Calculated properties

bare copper(111), tricarbonyl(trimethylenemethane)ruthenium adsorbed on a full inhibitor layer of butylamine (bound by BuNH2 → C4H10N* + ½ H2; 6.1 per nm²), less one molecule per cell,, 1.48 nm² periodic slab model by transition-state theory on optB88-vdW//r2SCAN+rVV10 (remark: not checked against measurements; with estimated vibrations) → log10 k_des (k_des in s⁻¹) for desorption of the intact molecule at 150 °C 10.5, log10 k_des (k_des in s⁻¹) for desorption of the intact molecule at 250 °C 11.9, log10 k_des (k_des in s⁻¹) for desorption of the intact molecule at 350 °C 12.8
a-InGaZnO4 (cooling rate 3 K/ps), O atom (bonded to 3 In and 1 Ga; 3.81 Å from the defect) at an O vacancy (charge +2; the missing O was bonded to 2 In, 1 Ga and 1 Zn; nearest metals Zn at 2.0 Å, In at 2.4 Å, Ga at 2.6 Å, In at 2.8 Å and Zn at 3.2 Å) by r2SCAN (remark: such values missed their lab check; a learned potential made the glass) → NQCC C_Q for ¹⁷O 2.34 MHz, quadrupolar asymmetry parameter ηQ 0.57
F diffusion in bulk bcc Mo by PBEsol (remark: the same calculation in r2SCAN missed its lab check) → energy difference between substitutional F and the most stable state of F there 0.00 eV, excess energy of F on an interstitial site over the most favorable F configuration there 0.41 eV
oxygen vacancy (V_O) close to the interface between amorphous Al2O3 and amorphous InGaZnO4, 1.4 Å from interface 2 in a-Al2O3, coordinated by 3 Al, EF at the a-InGaZnO4 VBM, chemical potential referenced to O2 molecules by HISS (remark: one site in one model; not checked against measurements) → formation energy (q = +1) 3.82 eV, formation energy (q = 0) 7.12 eV